[DFT-r2SCAN] amorphous SiO2/largely crystalline HfO2 with a mixed oxide layer of 75% Ho and 25% U (remark: a learned potential made the glass): change in threshold voltage = -0.225 V, thickness increase = 2.879 angstrom, energy per cation relative to the crystalline oxide = 0.042 eV
[HSE06 + spin-orbit coupling] AlAs0.125Sb0.875–In0.125Ga0.875Sb heterointerface, strained to GaSb (001): conduction band offset ΔE_c (positive if lower in the first layer) = -0.507 eV, valence band offset ΔE_v (positive if lower in the second layer) = -0.548 eV, computed bandgap of the first layer = 1.508 eV, computed bandgap of the second layer = 0.453 eV
[r2SCAN+rVV10] hexagonal YB2(11-20)/trigonal Se(10-10) interface (remark: this method failed a lab check: work of separation): work of interfacial separation = 2.64 J/m²
[r2SCAN with HSE06 band edges] PbPt electrode on a-HfSiO4 (remark: a learned potential made the glass; doubtful): φ_Bp = 4.399 eV
[r2SCAN+rVV10] monolayer PtTeSe stacked on monolayer Mo0.25W0.75S2: interlayer binding energy = 16.11 meV/Å^2, d_interlayer = 3.388 angstrom, interface dipole = 0.063 eV
[DFT-HSE06] P in place of Si at the interface of TiC(111) on 4H-SiC(000-1), 3.05×10¹⁴ per cm² (remark: a nearly equal site gives another shift; the reference site may not be converged; an idealized interface; the same calculation in r2SCAN failed its lab check on Si and Ge): energy change on moving the dopant from bulk 4H-SiC to the interface = -0.18 eV
[r2SCAN+rVV10 with HSE06 band edges] monolayer CdPSe3 stacked on monolayer MoSi2N4: conduction band offset ΔE_c (positive if lower in the bottom layer) = -0.258 eV
[r2SCAN+rVV10] CsCl-type NdCd(110)/orthorhombic KAs(001) interface (remark: this method failed a lab check: work of separation): work of interfacial separation = 0.85 J/m²
[DFT-r2SCAN] crystalline MoTaC2 electrode on a-Al2O3 (remark: a learned potential made the glass): work function Φ of the detached electrode = 3.934 eV, unrelaxed work of separation = 1.114 J/m²
[r2SCAN+rVV10 with HSE06 band edges] monolayer Mo0.25W0.75S2 stacked on monolayer MoSeTe: conduction band offset ΔE_c (positive if lower in the bottom layer) = -0.468 eV
[r2SCAN+rVV10 with HSE06 band edges] phosphorene on PtSe2 (remark: this method failed a lab check: barrier for holes): valence band offset ΔE_v (positive if lower in the top layer) = -0.416 eV
[r2SCAN+rVV10] rhombohedral KLaO2(0001)/rhombohedral Sb2TeSe2(0001) interface: work of interfacial separation = 0.31 J/m², d_min (film–substrate) = 3.54 angstrom, interface dipole = -2.24 eV
[r2SCAN+rVV10 with HSE06 band edges] RuAl(110) coating on fluorite-structured CaF2(111): φ_Bn = 3.71 eV
[DFT-HSE06] Ti5Si3(10-11)/Si(001) contact with C dopant atoms on interfacial Si sites, 1.69×10¹⁴ per cm² (remark: another sort of site lies lower; the contact is strongly strained; a lone dopant may differ; an idealized interface; the same calculation in r2SCAN failed its lab check): energy difference ΔE for Si-site substitution in bulk-like Si, measured from the main interface site = 1.14 eV, energy for Si-site substitution in the third atomic layer of Si with respect to the main interfacial site = 0.42 eV, site energy for Si-site substitution in the third atomic plane of Ti5Si3 (referenced to the main interfacial site) = 0.00 eV, energy of an interstitial at the interface relative to the main interface site = -0.69 eV, E_rel (Si site, Ti5Si3 interior, main interface site = 0) = 1.41 eV
[r2SCAN+rVV10] zircon-type ZrSiO4(110)/cubic TiC(100) interface (remark: an idealized interface; this method failed its lab check): reciprocal of the relaxed-ion interface capacitance per unit area = 1.3 m²/F, added EOT (electronic + ionic response) = 0.4 angstrom
[r2SCAN+rVV10 with HSE06 band edges] rhombohedral B6P(10-11) covered by tetragonal PdHg(111) (remark: this method failed a lab check: a barrier's change between two metals on one substrate): φ_Bn = 1.63 eV, φ_Bp = 1.57 eV
[r2SCAN+rVV10] rhombohedral BiFeO3(11-20)/SiC(110) [F-43m] interface: work of interfacial separation = 3.54 J/m², d_min (film–substrate) = 1.65 angstrom, interface dipole = -0.93 eV
[r2SCAN+rVV10 with dielectric-dependent hybrid r2SCAN band edges] tetragonal InGaAs2(001) [zincblende (100)] deposited on tetragonal CdSnP2(100), fit 3 (remark: not checked against measurements): valence band offset ΔE_v (positive if lower in the substrate) = 0.39 eV, conduction band offset ΔE_c (positive if lower in the substrate) = -0.31 eV
[r2SCAN+rVV10] Cr(110) coating on GeO2(110) (rutile type): vertical distance across the interface = 1.48 angstrom
[r2SCAN+rVV10] cubic AlAs(110)/tetragonal AgInS2(110) interface, fit 2: work of separation (WoS) = 0.79 J/m², closest approach of atoms across the junction = 2.22 angstrom, interface dipole = -0.24 eV
[r2SCAN+rVV10 with HSE06 band edges] 1L SnO in contact with TiTe2 (remark: this method failed a lab check: a barrier's change between two contacts, against spectra): φ_Bn = 2.613 eV, φ_Bp = 1.375 eV
[DFT-HSE06] Ge in place of Al, Ga or In at the interface of In0.5Al0.5As on In0.5Ga0.5As(001), 1.44×10¹⁴ per cm²: E_rel (In site, In0.5Ga0.5As interior, main interface site = 0) = -0.01 eV, impurity energy on the In sublattice in the fourth atomic plane of In0.5Ga0.5As, referenced to the principal interfacial site = 0.00 eV, solute energy relative to the main interface site (substituted for In, second atomic layer on the In0.5Ga0.5As side) = 0.01 eV, E_rel (In site, In0.5Al0.5As interior, main interface site = 0) = 0.08 eV
[r2SCAN+rVV10 with HSE06 band edges] orthorhombic MgGeN2(010) deposited on trigonal GeO2(10-10): valence band offset ΔE_v (positive if lower in the substrate) = 1.02 eV, conduction band offset ΔE_c (positive if lower in the substrate) = -0.25 eV
[r2SCAN+rVV10] tetragonal InGaP2(100) [zincblende (110)]/tetragonal Ga2AsP(100) [zincblende (110)] interface: work of separation (WoS) = 2.00 J/m², closest approach of atoms across the junction = 2.34 angstrom, interface dipole = 0.13 eV